Task: estimate the r²SCAN+rVV10 result for GeTe in R-3m.
Answer: bulk modulus B_0 28 GPa
When GeTe (R3m) is measured, the bulk modulus is 49.9 GPa.

Task: estimate the the RPA on a reaction (on r²SCAN's orbitals) result for CuZnGaS3 in C2221 (reaction: uptake_O2).
Answer: energy released by reactive uptake of O2 in the random-phase approximation 3.73 eV per molecule

Task: estimate the r²SCAN+rVV10 result for OsSbTe in P2_1/c.
Answer: bulk modulus B_0 137 GPa

Q: What does G₀W₀@r²SCAN give for LiMg2Si4N7 in P2_1?
A: The calculated lowest direct energy gap at the G0W0 level including spin–orbit interaction is 6.48 eV and the smallest vertical gap minus band gap by single-shot GW including spin-orbit effects is 0.13 eV.

Task: estimate the r²SCAN result for beta-TeO2 in Pbca.
Answer: ρ 5.55 g/cm3 and cohesive energy (E_coh) 3.71 eV/atom
When it is measured, the density is 5.9 g/cm³ (tellurite, specific gravity of mineral). When TeO2 (P41212) is measured, the cohesive energy is 3.57 eV per atom (heats of formation).

Task: estimate the r²SCAN+rVV10 result for calcium bismuth oxide (Ca3Bi2O) in Cmcm.
Answer: ρ 5.83 g/cm3, energy relative to competing phases 38 meV atom⁻¹, cohesive energy (E_coh) 4.12 eV/atom and DOS at the Fermi level 0.13 per eV per atom

Task: estimate the r²SCAN result for Sc(AsF6)F2 in P-1.
Answer: ρ 3.24 g/cm3, energy relative to competing phases -17 meV atom⁻¹ and cohesive energy (E_coh) 4.44 eV/atom

Task: estimate the r²SCAN+rVV10 result for P8O17 in P2_1/m.
Answer: formation energy -2.03 eV/atom